Compound; System; Theory; Remark; O 1s XPS peak position on a binding-energy scale zeroed at the adsorbate-free surface's vacuum level and calibrated with one measured line [eV]; ΔBE(O 1s) vs. the substrate peak [eV]; O 1s XPS shift due to initial-state effects, measured from the substrate's own peak [eV]; Final-state contribution to the O 1s core-level shift relative to the substrate peak [eV]
hydroxylated monoclinic HfO2(-111) surface (2.3 terminal OH/nm², 2.3 bridging OH/nm²); "surface O atom (bonded to H and Hf, and to Zn of the adsorbate; 0.1 Å above the adsorbate-free surface's top heavy atom) beside the adsorbed product of the step O-H* + ZnEt2 → O-ZnEt* + C2H6, coverage 0.76 per nm²"; r²SCAN ΔSCF on r²SCAN+rVV10 geometries; "its lab check passed, but had no case like this; the product may have lower forms"; 536.41; 1.21; 0.20; 1.01
non-crystalline SiO2 carrying 4.1 OH per nm² of surface; "surface O atom (bonded to Si, and to B of the adsorbate; accepting an H bond from O; 0.7 Å below the adsorbate-free surface's top heavy atom) beside reacted BH3 (split into BH2 (on O) and H (on Si)), coverage 0.69 per nm²"; r²SCAN ΔSCF on r²SCAN+rVV10 geometries; "its lab check passed, but had no case like this; one small patch, and a learned potential made the glass; the surface is metastable, as it has a lower form; other products may be lower"; 538.89; 0.68; 0.65; 0.03
non-crystalline Al2O3 carrying 7.2 OH per nm² of surface; "surface O atom (bonded to 3 Al; accepting an H bond from O; 2.9 Å below the adsorbate-free surface's top heavy atom) beside intact adsorbed SiCl2, coverage 0.90 per nm²"; r²SCAN ΔSCF on r²SCAN+rVV10 geometries; "its lab check passed, but had no case like this; one small patch, and a learned potential made the glass; the surface is metastable, as it has a lower form; at best metastable, as a reacted form is lower; a bond of the surface opens"; 535.93; -0.10; -0.17; 0.07